First-principles data

r2SCAN predicts that Ru at the Al site of the Σ3 (112) symmetric tilt grain boundary about [1-10] in L1₂ Al3Sc (solute coverage 0.61 atoms/nm²) has a minimum Ru–Al separation of 2.56 Å, a minimum Ru–Sc separation of 2.73 Å, a Bader charge of the Ru solute of -3.29 e and a solute-induced expansion normal to the boundary (relative to the clean boundary) of 0.00 Å.